Within rev-vdW-DF2, the surface reaction MoCl4(ad) → MoCl3(ad) + Cl(ad) on the Si termination of tetragonal MoSi2(112) in the presence of preadsorbed Si (16.9 atoms per nm²) (1.24 nm² cell) (remark: the layer has a lower arrangement that the search missed; the surface itself rearranges; counts from the reactant's rearranged layer; the barrier may be too low, as DFT didn't follow the whole path) is found to have a length of the breaking Mo-Cl bond in the transition state of 3.05 Å, a TS imaginary mode frequency with a frozen slab (absolute value) of 169 cm-1, a net QTAIM charge on the adsorbate in the transition state of -1.43 e and a zero-point energy contribution to the forward activation barrier of -0.02 eV. the surface reaction MoCl4_ads → MoCl3_ads + Cl_ads on Mo(321) with 5.4 × 10¹⁴ cm⁻² of preadsorbed Si (1.11 nm² cell) was studied in rev-vdW-DF2, where its length of the breaking Mo-Cl bond in the transition state equals 3.09 Å, its TS imaginary mode frequency with a frozen slab (absolute value) equals 63 cm-1, its net QTAIM charge on the adsorbate in the transition state equals -1.41 e and its zero-point energy contribution to the forward activation barrier equals -0.01 eV.